Simulation summary

When Hf substituting for Ta in TaWMo4Al2 (R-3m) (substitution level 1/4) is calculated with MS-PBEl, the electronic DOS in a window of about ±0.4 eV centered on the Fermi energy is 0.965 states/eV per atom.